Simulation summary

crystal	space group	system	theory	remark	result
gas-phase bond fission of HNO yielding NH + O	-	-	r²SCAN-D4//ωB97X-D3(BJ)	not checked against measurements	energy required to break the bond at T = 0 K 4.92 eV
C15 Rh2La	Fd-3m	r2SCAN-optimized geometry	HSE06 + Boltzmann transport with a constant mean free path	the same calculation in r2SCAN missed its lab check	Hall carrier concentration nH at 295 K (from the magnitude of the mean RH) 2.34 ×10²² cm⁻³; Hall mobility per nm of mean free path at 295 K 1.49 cm2/V·s
clean (110) surface of RuAl	-	surface Ru atom (bonded to 6 Al and 4 Ru, and to I of the adsorbate; 0.1 Å above the adsorbate-free surface's top heavy atom; one of 6 alike) beside intact adsorbed HfI4, θ = 1.00 nm⁻²	r²SCAN on r²SCAN+rVV10 geometries	partly dissociated, with a bond stretched by over 18%	atoms-in-molecules (AIM) charge on Ru in the ground state -1.69 e; Bader charge on core-ionised Ru, counting the hole's positive charge -1.54 e; range of initial-state Ru 3d5/2 core-level shifts among like atoms (max − min) 0.07 eV
amorphous InGaZnO4 cooled from the melt at 270 K/ps	-	Zn atom (bonded to 4 O at 1.90 to 2.31 Å), undefected host, quenched structure no. 8	r2SCAN meta-GGA	such values missed their lab check; a learned potential made the glass	⁶⁷Zn C_Q -33.2 MHz; ηQ 0.77
ligand-exchange equilibrium [BF2(OH)(H2O)] + HF ⇌ [BF3(H2O)] + H2O in water	-	-	ωB97M-V/SMD//B3LYP-D4 with 12 explicit outer waters	not checked against measurements, and ωB97M-V/SMD's mean absolute error on binding constants is 1.8 log units	log Keq at 25 °C 2.8; standard Gibbs energy of reaction (ΔrG°) at 25 °C -16.0 kJ mol⁻¹
the gas-phase reaction ZrCl3(NMe2) → ZrHCl3 + MeN=CH2	-	-	CCSD(T)//PBE0-D3(BJ)	not checked against measurements	reaction enthalpy change, ΔH_rxn (298 K) 233.4 kJ mol⁻¹
gaseous AlMe(SiH3)	-	name: methyl(silyl)aluminium	r²SCAN-D4//ωB97X-D3(BJ)	not checked against measurements	vertical ionization energy 7.15 eV; first adiabatic ionization energy 6.34 eV; EA_v 0.72 eV; adiabatic EA 1.19 eV; first VDE of the corresponding monoanion 1.51 eV
tantalum and nitrogen co-doped monoclinic HfO2 (P21/c) with cation-site and anion-site dopant fractions of 6.25% and 3.12% respectively	-	0 GPa, Hf30Ta2O62N2 quasirandom supercell, single configuration	DFT (PBEsol)	not checked against measurements	theoretical energy band gap (counting any defect levels) 3.48 eV
wurtzite GaN with 41.7% Sc on the cation sublattice, the Sc atoms occupying only every other basal plane	-	mechanically free, Ga28Sc20N48 cell, homogeneous polarity inversion along the layered hexagonal pathway	r2SCAN meta-GGA	the same calculation in r2SCAN+rVV10 missed its lab check; real films switch at far lower fields	intrinsic coercive field from the maximum slope of the switching path, forward 20.1 MV/cm; intrinsic coercive field from the maximum slope of the switching path, backward 20.2 MV/cm
short-circuited metal-ferroelectric-metal capacitor of P4mm BaTiO3(001) with RuO2-terminated SrRuO3(001) as the metal	-	17 cation planes thick, ending in BaO, cubic perovskite SrRuO3 strained to fit the film, abrupt single-domain model, with Pb in place of all the outermost cations at its top interface	PBEsol on r²SCAN+rVV10 geometries	not checked against measurements	energy of the up-polarized state relative to the down-polarized state 0.03 J m⁻²
GaSb	-	yttrium incorporated on the gallium sublattice, chemical potentials referenced to the elemental phases	HSE06 hybrid DFT	an unsure finite-size correction; a hybrid suits this metal reservoir poorly; not checked against measurements	ΔHf (EF = E_VBM + Eg/2) 0.08 eV; preferred defect charge q with the electron chemical potential at mid-gap 0.00 e; E_f(q = 0, EF = E_VBM) 0.08 eV
H3PO4-assisted hydrolysis of the Si–N bond in the silicon nitride cluster model Si(NH2)(OH)2-NHSiH3 in aqueous solution	-	plus 3 explicit H2O, etchant conc. 1 M, proceeding associatively	PBE0-D3(BJ)/SMD//B3LYP-D4	this method missed its lab check	ΔG(separated reactants → reactant complex) at 25 °C -24.0 kJ mol⁻¹; Gibbs free energy of the first transition state (Si-O bond formation) relative to the separated reactants at 25 °C 14.7 kJ mol⁻¹; Gibbs free energy of the first intermediate (adduct) relative to the separated reactants at 25 °C -9.9 kJ mol⁻¹; Gibbs free energy change from the isolated reactants to the second transition state (hydrogen transfer) at 25 °C -0.1 kJ mol⁻¹; Gibbs free energy of the second intermediate (adduct) relative to the separated reactants at 25 °C -3.5 kJ mol⁻¹; Gibbs energy ΔG of transition state 3 (hydrogen transfer step) with respect to infinitely separated reactants at 25 °C -3.4 kJ mol⁻¹
amorphous oxide with a metal composition of In:Ga:Zn = 1:1:4	-	In atom (bonded to 5 O; 3.67 Å from the defect) at an O vacancy (charge +2; the missing O was bonded to 1 In and 3 Zn; nearest metals Zn at 2.4 Å, Zn at 2.4 Å, Zn at 2.4 Å, In at 2.6 Å and Zn at 3.1 Å)	r2SCAN meta-GGA	such values missed their lab check, which had only other elements; a learned potential made the glass; includes a lasting rearrangement of the glass	nuclear quadrupole interaction constant C_Q(¹¹⁵In) 201 MHz; ηQ 0.41
CHCHCHCCHCO* + O* -> CCHCHCCHCO* + OH* on Ir (111)	-	-	r²SCAN+rVV10//rev-vdW-DF2	the same calculation in rev-vdW-DF2 missed its lab check	ΔE‡ from the separately adsorbed reactants 1.93 eV
amorphous oxide with a metal composition of In:Ga:Zn = 4:1:1	-	O atom (of a hydroxyl; neighbours In at 2.13 Å (which has 5 O), In at 2.25 Å (6 O), In at 2.53 Å (6 O); H at 0.978 Å; 0.98 Å from the defect) at interstitial H (charge +1; as a hydroxyl; nearest metals In at 2.4 Å, In at 2.6 Å, In at 2.7 Å, Zn at 2.7 Å and In at 3.1 Å)	HSE06 on r²SCAN geometries	such values missed their lab check; a learned potential made the glass	¹⁷O QCC (C_Q) -5.02 MHz; ηQ 0.34
V_O near the SiO2/4H-SiC(11-20) interface	-	layer: amorphous SiO2, distance from interface 2: 3.0 Å, bonded atoms: 2 Si	HSE06 hybrid DFT	one site in one model	total spin magnetic moment (q = +1) 1 μ_B; nearest Si–Si spacing across the vacancy for q = +1 3.27 Å; Hirshfeld spin moment of the Si atom carrying the most spin, charge state +1 0.34 μ_B
hydroxylated m-HfO2(-111) slab with 2.3 singly coordinated and 2.3 bridge-bonded OH groups per nm² of surface	-	surface Hf atom (bonded to 6 O, and to N of the adsorbate; 1.5 Å below the adsorbate-free surface's top heavy atom) beside the adsorbed product of the step O-H* + O-Hf(NEt2)3* → (O)2Hf(NEt2)2* + HNEt2 (earlier: Hf(NEt2)4 binds at O-H and loses NEt2 as HNEt2), θ = 0.76 nm⁻²	PBEsol ΔSCF on r²SCAN+rVV10 geometries	its lab check passed, but had no case like this; its calibration, in a metal, may not carry over; the product may have lower forms; less sure for a transition metal in a compound	Hf 4f7/2 core ionization energy (relative to the vacuum level of the surface with no adsorbate, calibrated using one experimental peak) 20.81 eV
antipolar orthorhombic (Pbca) Hf0.5Zr0.5O2 with Ge on 3.12% of the cation sites and uncompensated vacancies on 3.12% of the O sites	-	stress-free, one quasi-random Zr16Hf15GeO62 cell	r²SCAN+rVV10	-	effective coordination number of Ge 2.2; mean bond distance of Ge to its bonded neighbours 2.028 Å; effective coordination number of Hf 6.7; mean bond distance of Hf to its bonded neighbours 2.128 Å; effective coordination number of Zr 6.7; mean bond distance of Zr to its bonded neighbours 2.147 Å
the gas-phase reaction Ru(tmm)(CO)2 + Si(CH3)(OSiH3)3 → Ru(Si(OSiH3)3)(CH3)(tmm)(CO)2	-	second reactant: a molecular model of a methyl; surface modeled: a low-k organosilicate; tmm: trimethylenemethane	ωB97M-V//ωB97X-D3(BJ)	not checked against measurements; the pair has a much lower bound form, so the molecule may stay on the site instead	enthalpy change from reactants to products at 298 K -13.5 kJ mol⁻¹; ΔG of reaction at 100 °C and 1 bar 65.0 kJ mol⁻¹; ΔG of reaction at 200 °C and 1 bar 86.4 kJ mol⁻¹; ΔG of reaction at 300 °C and 1 bar 107.7 kJ mol⁻¹; ΔG of reaction at 400 °C and 1 bar 128.8 kJ mol⁻¹
Si(100)-(2×1), with one Br on each dimer atom	-	one impact of a neutral 25 eV Ar atom, incident along the normal, on a line that passes 0.53 Å from Si 2.5 Å below the top and 1.39 Å from Si 3.8 Å below the top, slab at 0 K	r²SCAN molecular dynamics	not checked against measurements; one trajectory, not a mean	KE of reflected Ar 1.60 eV; percentage of initial kinetic energy retained by the reflected argon 6.4 %; angle of reflection θr of Ar relative to the normal 18 deg; scattering angle θ of reflected argon (from the direction of incidence) 162 deg
amorphous In-Ga oxide (In:Ga = 1:2)	-	O atom (bonded to 1 In and 2 Ga; 3.32 Å from the defect) at an O vacancy (charge +2; the missing O was bonded to 4 In; nearest metals In at 2.0 Å, In at 2.2 Å, In at 2.5 Å, Ga at 3.2 Å and In at 3.5 Å)	LAK on r²SCAN geometries	such values missed their lab check; a learned potential made the glass; includes a lasting rearrangement of the glass; the sign means little, as η is near 1	¹⁷O QCC (C_Q) 4.00 MHz
gaseous HfEt(NMe2)2⁻	-	singlet, anion of: bis(dimethylamido)(ethyl)hafnium	ωB97X-D3(BJ)	more diffuse functions might bind the anion more	Hirshfeld partial charge on hafnium 0.16 e; Hirshfeld charge of the ethyl ligand -0.41 e; Hirshfeld charge on each NMe2 ligand -0.38 e
gas-phase dissociation CuH(hfac) → CuH + hfac	-	hfac: hexafluoroacetylacetonato	PBE0-D3(BJ)//ωB97X-D3(BJ)	not checked against measurements	energy required to break the bond at T = 0 K 2.84 eV
C at the Cu/α-Al2O3 coincidence phase boundary, (111) plane of Cu against the Al-terminated (0001) plane of α-Al2O3	-	most stable site, solute coverage 1 atom per 0.72 nm², 13:4 coincidence cell, 13.9° rotation, Al2O3 strained -4.2% and -4.2%	r2SCAN meta-GGA	an idealized interface, with no sites tried inside the Al2O3	nearest Cu neighbour distance from the C solute 1.87 Å; nearest Al neighbour distance from the C solute 2.03 Å; Bader charge on the C solute atom -1.31 e; Voronoi volume VV of solute C 8.9 Å³